Relaxed structures from a DFT study of N on O's site near the interface of Al2O3 on GaN(0001)

They can include metastable forms and reference structures, such as a clean host or a free molecule. Learned potentials proposed many of the starting structures, and made any amorphous part.

A periodic cell (Al52Ga75H4N76O78, net moment 1 μB), relaxed in r2SCAN:
285
Lattice="11.4785 0 0 -0.4415 11.47 0 -0.3313 -0.3754 23.6772" pbc="T T T"
N 2.559 3.995 0.035
N 0.81 10.08 0.039
N 8.77 2.452 0.129
N 10.986 4.768 0.052
N 7.893 5.493 0.052
N 6.56 0.169 0.234
N 0.359 1.676 0.183
N 4.77 6.267 0.194
N 1.708 7.059 0.247
N 6.981 8.547 0.155
N 3.922 9.365 0.19
N 10.068 7.824 0.297
N 9.17 10.879 0.286
Ga 5.184 1.48 0.677
Ga 2.175 2.198 0.686
Ga 7.388 3.735 0.687
Ga 2.561 10.628 0.739
Ga 10.51 3.014 0.754
Ga 4.325 4.468 0.75
Ga 1.242 5.23 0.757
Ga 9.623 5.982 0.781
Ga 6.584 6.744 0.782
Ga 3.497 7.574 0.826
Ga 0.363 8.348 0.835
Ga 5.688 9.824 0.826
Ga 10.981 11.332 0.794
Ga 8.322 0.727 0.856
Ga 8.705 9.072 0.887
N 5.201 1.442 2.663
N 2.128 2.203 2.659
N 10.522 2.973 2.711
N 7.412 3.727 2.679
N 4.321 4.488 2.711
N 1.245 5.259 2.715
N 9.636 6.008 2.74
N 6.549 6.785 2.739
N 2.555 10.625 2.703
N 10.969 11.373 2.736
N 8.304 0.689 2.781
N 3.452 7.564 2.76
N 0.371 8.328 2.768
N 8.739 9.086 2.809
N 5.663 9.854 2.762
Ga 3.445 0.938 3.337
Ga 5.654 3.215 3.332
Ga 6.522 0.184 3.368
Ga 0.37 1.697 3.35
Ga 8.747 2.484 3.365
Ga 2.56 3.976 3.351
Ga 10.964 4.746 3.378
Ga 7.864 5.498 3.357
Ga 4.778 6.272 3.356
Ga 1.687 7.036 3.386
Ga 10.075 7.796 3.384
Ga 6.971 8.567 3.407
Ga 3.882 9.359 3.37
Ga 0.81 10.111 3.398
Ga 9.195 10.88 3.397
N 6.526 0.181 5.316
N 3.432 0.936 5.298
N 0.357 1.691 5.31
N 8.75 2.469 5.322
N 5.652 3.224 5.292
N 2.547 3.982 5.312
N 10.954 4.747 5.334
N 7.86 5.515 5.31
N 4.768 6.289 5.31
N 1.673 7.038 5.337
N 10.072 7.804 5.336
N 6.975 8.587 5.349
N 3.874 9.356 5.322
N 0.793 10.104 5.341
N 9.194 10.879 5.344
Ga 5.193 1.448 5.945
Ga 7.415 3.736 5.948
Ga 4.322 4.499 5.922
Ga 6.539 6.792 5.948
Ga 3.44 7.566 5.949
Ga -0.078 -0.086 5.988
Ga 8.298 0.68 5.958
Ga 2.111 2.201 5.969
Ga 10.518 2.961 5.973
Ga 1.233 5.259 5.984
Ga 9.621 6.021 5.962
Ga 0.353 8.319 5.983
Ga 8.755 9.089 5.971
Ga 5.642 9.869 5.958
Ga 2.552 10.629 5.971
N -0.071 -0.096 7.944
N 8.296 0.669 7.91
N 5.175 1.452 7.892
N 2.097 2.201 7.931
N 10.519 2.952 7.935
N 7.414 3.74 7.899
N 4.313 4.513 7.866
N 9.61 6.021 7.912
N 6.543 6.813 7.894
N 3.429 7.575 7.901
N 0.35 8.315 7.939
N 8.768 9.09 7.921
N 5.633 9.882 7.905
N 2.534 10.629 7.919
N 1.218 5.261 7.956
Ga 6.513 0.206 8.549
Ga 8.736 2.453 8.536
Ga 5.633 3.236 8.501
Ga 2.572 3.98 8.537
Ga 4.77 6.299 8.489
Ga 6.981 8.617 8.51
Ga 3.863 9.367 8.538
Ga 3.423 0.931 8.579
Ga 0.347 1.669 8.623
Ga 10.905 4.748 8.573
Ga 7.845 5.528 8.553
Ga 1.678 7.058 8.572
Ga 10.068 7.788 8.583
Ga 0.793 10.085 8.614
Ga 9.197 10.88 8.573
N 5.62 3.261 10.429
N 4.778 6.321 10.416
N 6.987 8.67 10.443
N 6.482 0.257 10.495
N 3.392 0.927 10.534
N 8.729 2.457 10.474
N 2.593 3.981 10.499
N 10.869 4.746 10.547
N 7.811 5.536 10.516
N 10.066 7.757 10.538
N 3.848 9.386 10.481
N 9.216 10.891 10.519
N 0.334 1.64 10.618
N 1.693 7.036 10.557
N 0.799 10.026 10.582
Ga 7.381 3.723 11.045
Ga 1.217 5.223 10.994
Ga 5.631 9.93 11.049
Ga 10.462 2.932 11.134
Ga 4.365 4.559 11.076
Ga 6.511 6.874 11.064
Ga 3.486 7.595 11.077
Ga 8.772 9.116 11.088
Ga 8.276 0.671 11.169
Ga 5.139 1.526 11.161
Ga 2.114 2.216 11.185
Ga 2.531 10.621 11.221
Ga 9.531 6.024 11.271
Ga 0.334 8.245 11.253
Ga -0.516 11.278 11.301
H 8.309 0.607 12.7
O 1.076 5.049 12.825
O 6.583 7.388 12.831
O 4.766 1.938 12.934
O 7.282 3.381 12.867
O 4.716 4.766 12.944
O 3.882 7.533 12.879
O 9.069 8.982 12.921
O 5.347 10.011 12.868
O 1.812 2.459 13.016
O 10.363 3.02 13.073
O 9.027 6.146 13.131
O -0.255 10.723 13.101
O 2.547 10.862 13.117
O 0.216 7.876 13.162
Al 8.141 7.688 13.659
Al 5.569 3.302 13.754
Al 0.485 3.605 13.758
Al 5.305 8.394 13.796
Al 8.687 2.919 13.883
Al 4.016 6.099 13.906
Al 0.823 6.4 13.93
Al 4.171 10.89 13.922
Al 10.558 9.227 14.077
Al 1.099 11.161 14.343
Al 2.804 2.397 14.503
O 8.587 1.332 14.722
O 2.42 6.208 14.742
O -0.307 5.277 14.827
O 6.957 8.629 14.846
Al 9.325 5.748 14.911
O 5.449 0.505 15.021
O 4.266 9.43 14.961
O 4.101 3.516 15.051
O 5.07 6.872 15.058
O 9.615 7.643 15.107
O 0.353 0.825 15.162
O 6.636 2.987 15.215
O 8.947 4.036 15.177
O 9.413 10.277 15.224
O 2.953 0.78 15.281
O 1.336 3.179 15.305
O 0.674 9.635 15.253
Al 10.088 0.541 15.354
Al 6.961 1.186 15.576
O 7.513 5.958 15.667
Al 7.937 9.655 15.939
Al 6.487 7.334 16.124
Al 7.425 4.239 16.276
Al 4.416 0.87 16.53
Al 2.431 6.542 16.48
O 7.178 11.096 16.528
Al 0.539 2.08 16.572
Al -0.144 5.182 16.626
Al 4.081 9.183 16.651
O 10.233 1.577 16.779
Al 4.261 3.932 16.773
O 0.726 6.673 16.812
O 2.611 8.25 16.834
Al 0.94 9.028 16.895
O 9.725 5.85 16.982
Al 9.585 7.633 17.033
O 7.941 8.294 17.089
O 6.087 1.462 17.204
O 5.323 8.068 17.349
O 3.725 2.356 17.442
O 5.869 4.512 17.354
O 3.174 5.241 17.403
O 0.066 3.688 17.464
O 10.72 8.927 17.458
O 3.962 10.761 17.461
O 8.446 3.846 17.774
Al 9.411 2.438 18.044
Al 7.06 0.343 18.053
N 1.207 1.519 18.293
O 1.534 9.839 18.488
O 8.418 1.129 18.746
Al 9.093 5.347 18.724
O 9.701 7.211 19.031
Al 5.074 7.675 19.062
Al 3.529 2.375 19.235
Al 5.948 4.663 19.168
Al 10.252 9.284 19.155
O 5.87 10.768 19.248
Al 1.51 -0.044 19.265
Al 0.437 3.241 19.255
O 2.271 3.691 19.419
Al 2.926 5.365 19.372
O 4.665 5.996 19.399
O 1.657 6.647 19.428
O 3.735 8.79 19.429
O 8.659 10.109 19.356
Al 4.062 10.625 19.354
O -0.657 11 19.379
O 10.448 2.208 19.465
O 10.715 4.906 19.518
O 3.385 0.587 19.579
Al 9.818 0.483 19.675
O 5.014 3.254 19.737
O 7.556 5.226 19.722
Al 1.929 8.443 19.659
Al -0.196 6.636 19.836
O 6.499 8.085 19.941
Al 7.093 9.686 19.874
O 0.112 8.488 20.101
O 1.6 -0.305 21.164
O 0.568 3.497 21.263
O 3.056 5.177 21.317
O 3.977 10.606 21.318
O 9.33 0.615 21.419
O 6.762 2.014 21.409
O 3.461 2.281 21.453
O 2.046 8.626 21.48
Al 5.336 2.953 21.626
O 8.957 3.837 21.575
O 5.835 4.789 21.594
O 10.817 6.308 21.574
O 7.234 9.757 21.642
Al 3.181 0.438 21.687
Al 7.628 5.135 21.675
O 8.041 6.921 21.736
O 10.024 9.249 21.745
Al 2.255 3.643 21.804
Al 10.643 4.469 21.781
O 4.843 7.637 21.751
Al 0.479 9.569 21.776
Al 8.381 2.118 21.923
Al 6.645 8.061 21.895
Al 4.494 5.898 22.017
Al 3.671 8.989 22.013
Al 8.766 10.465 22.146
Al 9.654 7.508 22.15
H 0.009 1.287 22.838
H 6.27 -0.227 22.89
H 1.376 6.724 22.904
N 3.117 0.518 23.641
N 5.284 2.865 23.661

A periodic cell (Al52Ga75H4N76O78, charge +1, net moment 2 μB), relaxed in r2SCAN:
285
Lattice="11.4785 0 0 -0.4415 11.47 0 -0.3313 -0.3754 23.6772" pbc="T T T"
N 7.932 5.504 0.043
N 0.837 10.106 0.045
N 8.802 2.453 0.116
N 2.583 4.003 0.052
N 11.019 4.781 0.125
N 7.009 8.556 0.138
N 6.583 0.178 0.225
N 0.383 1.693 0.193
N 4.8 6.282 0.183
N 1.736 7.067 0.236
N 10.121 7.827 0.219
N 3.941 9.381 0.179
N 9.206 10.892 0.245
Ga 5.213 1.491 0.689
Ga 2.198 2.207 0.715
Ga 7.421 3.746 0.691
Ga 8.347 0.724 0.849
Ga 10.527 3.009 0.79
Ga 4.36 4.483 0.755
Ga 1.287 5.247 0.801
Ga 9.642 6.015 0.798
Ga 6.612 6.754 0.78
Ga 3.526 7.587 0.826
Ga 0.393 8.361 0.825
Ga 8.747 9.074 0.849
Ga 5.713 9.831 0.823
Ga 2.589 10.642 0.758
Ga 11.002 11.348 0.806
N 5.215 1.449 2.667
N 2.143 2.208 2.677
N 10.532 2.977 2.731
N 7.427 3.731 2.678
N 4.338 4.493 2.712
N 1.264 5.268 2.739
N 9.649 6.022 2.745
N 6.564 6.79 2.734
N 2.572 10.633 2.712
N 10.98 11.38 2.742
N 8.317 0.691 2.773
N 3.466 7.573 2.758
N 0.385 8.335 2.757
N 8.759 9.09 2.779
N 5.677 9.86 2.758
Ga 5.669 3.221 3.345
Ga 6.535 0.188 3.373
Ga 3.461 0.944 3.357
Ga 0.382 1.702 3.369
Ga 8.753 2.483 3.378
Ga 2.579 3.982 3.37
Ga 10.975 4.756 3.389
Ga 7.874 5.503 3.364
Ga 4.791 6.279 3.362
Ga 1.701 7.05 3.397
Ga 10.09 7.808 3.389
Ga 6.988 8.574 3.399
Ga 3.898 9.365 3.382
Ga 0.824 10.116 3.401
Ga 9.204 10.882 3.398
N 6.524 0.184 5.326
N 3.436 0.937 5.319
N 0.358 1.695 5.326
N 8.745 2.468 5.336
N 5.652 3.221 5.308
N 2.55 3.984 5.327
N 10.954 4.748 5.342
N 7.858 5.512 5.319
N 4.766 6.29 5.317
N 1.673 7.045 5.346
N 10.075 7.806 5.339
N 6.971 8.59 5.347
N 3.876 9.362 5.334
N 0.798 10.106 5.345
N 9.191 10.88 5.351
Ga 4.323 4.499 5.936
Ga 6.536 6.793 5.95
Ga -0.076 -0.086 5.986
Ga 8.29 0.68 5.97
Ga 5.195 1.447 5.971
Ga 2.114 2.203 5.984
Ga 10.513 2.963 5.98
Ga 7.411 3.735 5.967
Ga 1.232 5.262 5.992
Ga 9.62 6.02 5.965
Ga 3.44 7.571 5.957
Ga 0.355 8.326 5.991
Ga 8.75 9.084 5.964
Ga 5.639 9.875 5.973
Ga 2.551 10.63 5.99
N -0.078 -0.098 7.946
N 8.272 0.665 7.94
N 5.164 1.446 7.935
N 10.496 2.951 7.949
N 7.396 3.729 7.93
N 4.302 4.507 7.886
N 9.595 6.011 7.921
N 6.524 6.808 7.901
N 3.413 7.582 7.913
N 8.749 9.072 7.916
N 5.614 9.893 7.936
N 2.087 2.198 7.952
N 1.203 5.261 7.969
N 0.339 8.323 7.954
N 2.517 10.63 7.952
Ga 5.611 3.232 8.535
Ga 2.556 3.98 8.548
Ga 4.746 6.3 8.489
Ga 6.957 8.613 8.503
Ga 9.189 10.862 8.527
Ga 6.493 0.206 8.601
Ga 3.407 0.929 8.607
Ga 0.329 1.673 8.615
Ga 8.723 2.449 8.553
Ga 10.892 4.743 8.584
Ga 7.827 5.523 8.557
Ga 1.664 7.058 8.576
Ga 10.059 7.776 8.566
Ga 3.843 9.366 8.566
Ga 0.776 10.09 8.638
N 4.731 6.326 10.416
N 6.953 8.662 10.443
N 8.709 2.432 10.532
N 5.582 3.253 10.482
N 2.565 3.977 10.517
N 7.778 5.517 10.532
N 10.056 7.73 10.532
N 3.813 9.391 10.527
N 9.204 10.846 10.469
N 6.464 0.269 10.625
N 3.362 0.928 10.584
N 0.293 1.642 10.614
N 10.841 4.737 10.578
N 1.662 7.038 10.569
N 0.763 10.038 10.654
Ga 1.193 5.224 10.998
Ga 6.462 6.858 11.039
Ga 8.758 9.063 11.01
Ga 8.305 0.634 11.091
Ga 7.35 3.708 11.068
Ga 4.326 4.577 11.095
Ga 3.446 7.589 11.105
Ga 5.598 9.909 11.089
Ga 5.064 1.558 11.25
Ga 2.06 2.221 11.188
Ga 10.445 2.933 11.167
Ga -0.12 -0.166 11.274
Ga 9.498 6.012 11.269
Ga 0.309 8.235 11.256
Ga 2.501 10.632 11.274
O 1.099 5.057 12.839
O 6.473 7.386 12.8
O 8.832 0.201 12.907
O 7.237 3.287 12.888
O 4.71 4.844 12.947
O 3.768 7.518 12.925
O 8.995 8.998 12.892
O 5.287 9.977 12.921
H 8.405 10.684 12.889
O 4.507 2.14 13.036
O 1.715 2.416 13.029
O 10.332 2.953 13.134
O 8.957 6.199 13.132
O 0.182 7.915 13.203
O 2.479 10.945 13.215
O -0.467 10.951 13.208
Al 8.017 7.696 13.594
Al 5.545 3.417 13.79
Al 0.468 3.626 13.781
Al 5.216 8.339 13.821
Al 0.783 6.399 13.938
Al 8.649 2.945 13.959
Al 3.916 6.084 13.974
Al 4.116 10.804 13.98
Al 10.508 9.125 14.158
Al 2.967 2.466 14.324
Al 1.45 -0.157 14.387
Al 10.041 0.38 14.403
O -0.373 5.264 14.777
O 2.327 6.245 14.835
O 6.924 8.603 14.825
Al 9.272 5.815 14.906
O 5.287 0.577 15.005
O 8.652 1.467 14.995
O 4.18 9.385 15.022
O 4.104 3.682 15.071
O 5.016 6.878 15.067
O 9.679 7.666 15.13
O 9.354 10.252 15.135
O 0.094 0.922 15.232
O 6.585 3.006 15.236
O 8.871 4.119 15.165
O 1.441 3.313 15.287
O 0.639 9.777 15.272
O 2.705 0.976 15.424
Al 6.898 1.193 15.565
O 7.446 5.994 15.63
Al 7.912 9.644 15.906
Al 6.435 7.347 16.126
Al 7.389 4.281 16.28
Al 0.863 2.031 16.396
O 6.976 11.003 16.389
Al 4.375 0.902 16.588
Al -0.341 4.88 16.561
Al 2.274 6.437 16.6
Al 3.967 9.12 16.71
Al 4.287 3.986 16.802
O 10.915 3.131 16.909
O 9.627 5.806 16.894
O 2.424 8.2 16.889
Al 0.932 9.259 16.923
O 0.665 6.166 17.084
Al 9.586 7.594 17.054
O 7.944 8.301 17.075
O 6.077 1.445 17.214
O 5.888 4.557 17.386
O 5.267 8.052 17.36
O 10.758 8.884 17.449
O 3.743 2.408 17.47
O 3.238 5.261 17.483
O 3.914 10.757 17.452
O 8.386 3.825 17.78
Al 7.125 0.305 17.942
Al 9.536 2.552 17.91
O 8.691 1.024 18.266
N 1.188 1.647 18.271
O 1.548 9.954 18.495
Al 9.094 5.325 18.671
O 9.717 7.096 18.959
O 10.895 4.793 19.141
Al 5.076 7.688 19.086
Al 10.309 9.325 19.139
Al 5.99 4.691 19.201
O 5.93 10.825 19.218
Al 1.538 0.052 19.279
Al 3.575 2.417 19.274
O 8.693 10.113 19.32
Al 4.092 10.67 19.346
O -0.622 11.044 19.311
O 10.436 2.211 19.416
Al 0.456 3.209 19.429
Al 2.98 5.366 19.403
O 3.743 8.835 19.394
O 3.386 0.631 19.545
O 2.268 3.695 19.451
O 4.711 6.013 19.462
O 1.76 6.665 19.464
Al 9.827 0.486 19.574
Al -0.109 6.554 19.639
Al 1.938 8.471 19.636
O 7.612 5.217 19.737
O 5.041 3.291 19.758
O 6.521 8.107 19.92
Al 7.122 9.701 19.853
O 0.128 8.429 19.992
O 1.594 -0.226 21.165
O 9.316 0.622 21.316
O 0.563 3.502 21.299
O 3.091 5.169 21.336
O 3.99 10.646 21.293
O 6.814 2.055 21.359
O 3.478 2.294 21.447
O 10.801 6.201 21.399
O 2.046 8.708 21.45
Al 5.386 2.981 21.642
O 9.026 3.844 21.572
O 5.883 4.814 21.596
O 7.277 9.769 21.615
Al 3.198 0.468 21.721
Al 7.678 5.154 21.677
O 8.078 6.944 21.707
O 4.856 7.672 21.727
O 10.092 9.267 21.676
Al 2.287 3.655 21.842
Al 0.51 9.635 21.806
Al 8.42 2.129 21.917
Al 10.669 4.459 21.938
Al 6.677 8.078 21.887
Al 4.532 5.921 22.006
Al 3.684 9.023 22.007
Al 9.724 7.486 22.056
Al 8.81 10.48 22.105
H 0.037 1.303 22.849
H 6.29 -0.218 22.881
H 1.414 6.712 22.893
N 5.317 2.875 23.65
N 3.141 0.533 23.651

A periodic cell (Al52Ga75H4N76O78, charge -1), relaxed in r2SCAN:
285
Lattice="11.4785 0 0 -0.4415 11.47 0 -0.3313 -0.3754 23.6772" pbc="T T T"
N 10.958 4.773 0.031
N 0.792 10.081 0.043
N 8.739 2.449 0.111
N 2.532 4.004 0.071
N 7.861 5.492 0.051
N 6.542 0.164 0.242
N 0.341 1.677 0.183
N 4.755 6.263 0.2
N 6.966 8.544 0.162
N 3.904 9.355 0.209
N 1.688 7.059 0.255
N 10.048 7.823 0.298
N 9.154 10.876 0.296
Ga 5.163 1.484 0.673
Ga 2.165 2.195 0.682
Ga 10.484 3.018 0.726
Ga 7.354 3.73 0.672
Ga 2.545 10.628 0.74
Ga 4.311 4.459 0.752
Ga 1.207 5.23 0.757
Ga 9.599 5.976 0.766
Ga 6.564 6.741 0.785
Ga 3.479 7.564 0.83
Ga 0.345 8.349 0.832
Ga 5.672 9.821 0.83
Ga 10.967 11.334 0.793
Ga 8.303 0.729 0.851
Ga 8.688 9.069 0.889
N 5.187 1.437 2.674
N 2.114 2.199 2.667
N 10.506 2.971 2.7
N 7.399 3.724 2.682
N 4.306 4.486 2.723
N 1.224 5.259 2.722
N 9.62 6.005 2.737
N 6.534 6.783 2.746
N 2.54 10.62 2.713
N 10.955 11.371 2.74
N 8.29 0.687 2.783
N 3.436 7.559 2.769
N 0.356 8.327 2.772
N 8.725 9.084 2.815
N 5.65 9.851 2.771
Ga 3.431 0.936 3.339
Ga 0.354 1.698 3.345
Ga 5.641 3.212 3.331
Ga 2.543 3.975 3.348
Ga 6.509 0.183 3.369
Ga 8.735 2.483 3.36
Ga 10.945 4.742 3.374
Ga 7.85 5.493 3.353
Ga 4.764 6.267 3.36
Ga 1.669 7.033 3.387
Ga 10.061 7.791 3.381
Ga 6.958 8.564 3.409
Ga 3.868 9.355 3.372
Ga 0.796 10.109 3.401
Ga 9.182 10.88 3.396
N 6.518 0.178 5.323
N 3.422 0.933 5.306
N 0.347 1.69 5.313
N 8.744 2.465 5.324
N 5.643 3.22 5.298
N 2.536 3.98 5.316
N 10.944 4.743 5.337
N 7.852 5.513 5.312
N 4.758 6.286 5.318
N 1.662 7.035 5.342
N 10.063 7.801 5.339
N 3.864 9.354 5.328
N 0.783 10.102 5.35
N 9.187 10.877 5.348
N 6.967 8.584 5.354
Ga 5.184 1.444 5.949
Ga 7.409 3.733 5.946
Ga 4.311 4.495 5.924
Ga 6.532 6.789 5.949
Ga 11.392 -0.085 5.993
Ga 8.29 0.678 5.959
Ga 2.102 2.199 5.972
Ga 10.51 2.958 5.978
Ga 1.224 5.254 5.987
Ga 9.613 6.018 5.964
Ga 3.429 7.563 5.951
Ga 0.344 8.316 5.986
Ga 8.748 9.086 5.973
Ga 5.633 9.865 5.961
Ga 2.543 10.627 5.977
N 8.292 0.666 7.915
N 5.171 1.447 7.899
N 2.093 2.199 7.938
N 10.519 2.948 7.944
N 7.415 3.736 7.899
N 4.307 4.508 7.871
N 9.608 6.018 7.917
N 6.54 6.809 7.895
N 3.422 7.572 7.903
N 0.345 8.312 7.944
N 8.765 9.088 7.926
N 5.628 9.877 7.909
N 2.53 10.629 7.93
N -0.074 -0.095 7.954
N 1.215 5.256 7.963
Ga 8.736 2.449 8.542
Ga 5.633 3.234 8.499
Ga 4.765 6.298 8.487
Ga 6.977 8.613 8.514
Ga 3.859 9.362 8.545
Ga 6.51 0.199 8.553
Ga 3.417 0.932 8.592
Ga 0.35 1.669 8.64
Ga 2.567 3.974 8.552
Ga 10.902 4.745 8.583
Ga 7.842 5.524 8.556
Ga 1.673 7.053 8.579
Ga 10.065 7.785 8.588
Ga 0.788 10.083 8.62
Ga 9.193 10.878 8.58
N 5.63 3.259 10.421
N 4.777 6.322 10.409
N 6.988 8.665 10.446
N 6.486 0.244 10.498
N 8.736 2.451 10.48
N 2.594 3.975 10.518
N 7.813 5.533 10.518
N 10.067 7.754 10.544
N 3.846 9.376 10.487
N 9.216 10.887 10.528
N 3.392 0.932 10.55
N 0.347 1.642 10.643
N 10.87 4.744 10.558
N 1.69 7.031 10.565
N 0.797 10.024 10.588
Ga 1.218 5.218 11.015
Ga 7.388 3.721 11.051
Ga 4.375 4.558 11.07
Ga 6.508 6.867 11.069
Ga 3.484 7.585 11.092
Ga 8.771 9.111 11.097
Ga 5.63 9.918 11.06
Ga 8.276 0.668 11.178
Ga 5.152 1.523 11.161
Ga 2.123 2.22 11.246
Ga 10.468 2.93 11.151
Ga 2.534 10.619 11.223
Ga 9.53 6.021 11.28
Ga 0.334 8.242 11.261
Ga -0.515 11.278 11.31
H 8.303 0.614 12.711
O 1.078 5.047 12.846
O 6.583 7.385 12.83
O 4.824 1.937 12.921
O 7.309 3.389 12.874
O 4.756 4.784 12.911
O 3.869 7.495 12.892
O 9.07 8.972 12.927
O 5.335 9.979 12.876
O 1.815 2.48 13.091
O 10.37 3.015 13.083
O 9.029 6.14 13.134
O -0.257 10.74 13.108
O 2.55 10.854 13.109
O 0.218 7.881 13.172
Al 5.58 3.316 13.74
Al 8.137 7.678 13.67
Al 0.465 3.62 13.816
Al 5.289 8.361 13.811
Al 8.704 2.907 13.893
Al 3.998 6.054 13.934
Al 0.811 6.399 13.949
Al 4.168 10.87 13.93
Al 10.562 9.227 14.086
Al 1.113 11.192 14.334
Al 2.763 2.452 14.621
O 8.622 1.334 14.753
O -0.324 5.248 14.821
O 2.396 6.226 14.773
Al 9.312 5.741 14.924
O 6.956 8.613 14.855
O 5.485 0.477 15.003
O 4.076 3.64 14.993
O 4.238 9.405 14.971
O 5.075 6.85 15.053
O 9.64 7.627 15.114
O 0.373 0.823 15.203
O 6.621 2.984 15.22
O 8.961 4.015 15.193
O 9.421 10.25 15.225
O 2.978 0.783 15.255
O 0.691 9.674 15.253
Al 10.106 0.509 15.399
O 1.283 3.198 15.413
Al 6.985 1.171 15.584
O 7.513 5.941 15.626
Al 7.948 9.625 15.955
Al 6.487 7.309 16.13
Al 7.437 4.226 16.293
Al 4.465 0.853 16.505
Al 2.372 6.511 16.529
O 7.206 11.074 16.535
Al -0.202 5.04 16.629
Al 0.56 1.98 16.723
Al 4.321 3.995 16.735
Al 4.04 9.16 16.665
O 10.258 1.395 16.897
O 0.706 6.458 16.928
O 2.532 8.245 16.852
Al 0.953 9.184 16.923
O 9.695 5.814 16.981
Al 9.618 7.599 17.054
O 7.956 8.25 17.087
O 6.119 1.435 17.192
O 3.802 2.391 17.26
O 5.304 8.055 17.342
O 5.904 4.558 17.352
O 3.231 5.262 17.405
O 3.948 10.758 17.449
O -0.179 3.552 17.521
O 10.752 8.916 17.456
O 8.439 3.815 17.785
Al 7.097 0.342 18.062
Al 9.498 2.461 18.06
N 1.401 1.616 18.387
O 1.531 9.913 18.505
Al 9.063 5.321 18.738
O 8.419 1.16 18.762
Al 3.161 2.303 18.925
O 9.712 7.211 19.012
Al 5.06 7.685 19.063
Al 5.881 4.638 19.186
Al 10.244 9.289 19.155
O 5.877 10.765 19.239
Al 1.465 0.027 19.289
Al 0.438 3.145 19.311
O 8.64 10.093 19.332
O 2.178 3.792 19.396
Al 2.929 5.379 19.402
O 4.649 6.023 19.428
O 3.728 8.816 19.412
Al 4.072 10.654 19.366
O -0.683 10.995 19.406
O 1.673 6.681 19.453
O 3.459 0.609 19.65
O 10.409 2.203 19.571
O 10.666 4.9 19.587
Al 9.794 0.488 19.687
O 4.819 3.278 19.663
O 7.514 5.212 19.717
Al 1.924 8.476 19.66
Al -0.185 6.638 19.825
O 6.484 8.083 19.945
Al 7.084 9.681 19.879
O 0.109 8.506 20.096
O 1.592 -0.281 21.176
O 0.556 3.468 21.301
O 3.024 5.186 21.349
O 9.269 0.597 21.427
O 6.703 2.05 21.364
O 3.997 10.596 21.352
Al 5.224 2.936 21.503
O 2.038 8.651 21.484
O 3.424 2.296 21.576
O 8.918 3.839 21.579
O 5.794 4.77 21.563
O 10.825 6.332 21.577
O 7.223 9.743 21.648
Al 3.198 0.462 21.655
Al 10.618 4.474 21.713
Al 7.589 5.12 21.659
O 8.026 6.909 21.735
O 10.009 9.249 21.748
Al 2.239 3.643 21.835
O 4.828 7.637 21.765
Al 0.47 9.589 21.769
Al 8.325 2.119 21.892
Al 6.629 8.052 21.895
Al 4.476 5.894 22.018
Al 3.661 8.993 22.032
Al 9.641 7.505 22.147
Al 8.747 10.457 22.156
H 0.003 1.288 22.838
H 6.24 -0.237 22.897
H 1.355 6.718 22.912
N 3.102 0.507 23.653
N 5.264 2.861 23.672
